We ran DFT (PBEsol) on the Mo2VTi2(0001) surface (space group R-3m) (18.0 Å thin film) and found that its density of states within about 0.2 eV of the Fermi level is 1.230 states/eV per atom.